First-principles data

## antipolar orthorhombic (Pbca) HfO2 co-doped with 6.25 cat.% Si and 6.25 cat.% Ti, zero stress, one Hf28Si2Ti2O64 special quasirandom structure (SQS)
r2SCAN+rVV10 results
average Bader charge per Si atom: 3.28 e
average Bader charge per Hf atom: 2.73 e
average Bader charge per Ti atom: 2.34 e
average Bader charge per O atom: -1.37 e